Hf3Au2C2 (R-3m, rhombohedral), (0001) slab by DFT (r2SCAN) (remark: on (0001), O next to Au, H to Au and Hf) -> final-state energy for H2O dissociation onto adjacent sites (r2SCAN) 0.61 eV
Na2Nb2MoO6 (C2221, orthorhombic) by DFT (r2SCAN) -> formation energy -2.47 eV atom⁻¹
MgAu2 (I4/mmm) by DFT (r2SCAN) -> ρ 13.17 g/cm³, formation energy with respect to competing phases 8 meV/atom, cohesive energy 3.32 eV atom⁻¹, DOS(E_F) 0.29 per eV per atom
YbNiSn (Pnma), (201) surface, no spin by DFT (r2SCAN) -> work function φ 3.43 eV
SrBiO3 (P21/c) by an optimally tuned hybrid (PBE-based) -> tuned percentage of short-range HF exchange 20.5 %, spread of the Wannier function used for tuning 1.47 Å²
ReAlSi (I4mm, tetragonal) by hybrid DFT (HSE06) -> calculated smallest direct gap 1.40 eV, calculated E_g (with SOC) 0.63 eV
Cu3Au2 (I4/mmm, tetragonal), (112) slab by r2SCAN+rVV10 -> surface energy per unit area 1.66 J/m²; vs observed: Cu0.6Au0.4 (alloy): mean surface energy = 0.93 J/m² (1123 K)
CaReO4 (I41/a, tetragonal) by DFT (r2SCAN) -> ρ 6.14 g/cm³, formation energy with respect to competing phases -4 meV/atom, cohesive energy 5.86 eV atom⁻¹
V3Re4Al (I4/mmm), (100) surface by DFT (r2SCAN) -> surface energy per unit area 3.18 J/m²
ZrWC2 (P63/mmc, hexagonal), (10-10) slab by DFT (r2SCAN) -> work function φ 3.86 eV
ThTe3 (Cmcm, orthorhombic), (010) slab by r2SCAN+D4 -> work function φ 4.46 eV
SrRu2P2 (I4/mmm) by DFT (r2SCAN) -> formation energy -1.04 eV atom⁻¹